Simulation summary

We ran vdW-DF3-opt2 on the (010) surface of KNa$_2$P in Pmmn (thickness t = 9.6 Å) and found that its calculated bandgap energy is 0.34 eV.

We ran r²SCAN on a neutral vacancy on the manganese sublattice (V$_{Mn}$) (site 2 of 2) in MnNa$_2$Se$_4$Si in P-4 (supercell size: 32 atoms) and found that its average displacement of first-nearest-neighbor atoms away from the defect site is -0.217 Å and its maximum displacement of a host atom from its unrelaxed position is 0.980 Å.

When the (001) surface of Al$_2$O$_5$V in Cmcm (thickness t = 4.8 Å) is calculated with N12, the magnetic moment is 0.12 μB/atom.

We ran PBEsol on the (10-10) surface of AuCu$_3$Sn$_4$ in P-3m1 (thickness t = 7.2 Å) and found that its γ$_{surf}$ is 0.91 J/m2.

When a neutral vacancy on the hydrogen sublattice (V$_{H}$) (site 2 of 2) in Cs$_2$H$_4$Pt in P4$_2$/mnm (28-atom cell, chemical potentials of the pure elements) is calculated with HSE06 (remark: doubtful: it includes the strain energy of another functional's geometry), the defect formation energy is 1.49 eV.

We ran HSE06 on Hg substituting for Al in AlB4N5 in I-4 (1 in 4) and found that its calculated maximum gap around the Fermi energy is 4.408 eV, its calculated HOMO-LUMO gap is 0.000 eV, its net spin magnetisation per cell is 1 μ_B and its max. atomic spin moment m$_s$ is 0.149 μ_B.

We ran r²SCAN on Ir$_2$PdY$_3$ in Cmmm and found that its DOS near E$_F$ (about ±0.4 eV) is 0.428 states/eV per atom.

We ran HSE06 on InGa4AlN3As3 in P3 (remark: doubtful: it includes the strain energy of another functional's geometry) and found that its mixing enthalpy with respect to P31m Ga$_5$AlN$_3$As$_3$ and P31m In$_5$AlN$_3$As$_3$ is -77.98 meV atom⁻¹.

We ran r²SCAN+SOC on CaGa$_4$V$_2$ in I4/mmm (remark: doubtful: it includes the strain energy of another functional's geometry) and found that its ΔH$_f$ is -0.35 eV atom⁻¹.

We ran HSE12 on a molybdenum substitutional on titanium (Mo$_{Ti}$) in GaMg$_2$Ti in P4/mmm (substitution level 1/8) and found that its DOS near E$_F$ (about ±0.4 eV) is 0.330 states/eV per atom.

When a two-dimensional structure of AsSbTe$_3$ in Pnma (layer count 2) is calculated with PBEsol+D3, the CBM depth below vacuum is 3.95 eV.

We ran PBEsol on N substituting for O (site 2 of 2) in a sheet of MoO2Cl2 (1 in 8) and found that its valence band maximum below the vacuum level is 7.55 eV.